[r2SCAN, against HSE06's band edges] SrLaAlTiO6 (R3), O vacancy: oxygen-vacancy donor ionization energy (EC − ED) = 0.67 eV, min(ET − EV, EC − ET) for the deepest defect level = 1.09 eV
[r2SCAN, against HSE06's band edges] rhombohedral LaAlO3 (R-3c), O vacancy: oxygen-vacancy donor ionization energy (EC − ED) = 1.37 eV, min(ET − EV, EC − ET) for the deepest defect level = 1.81 eV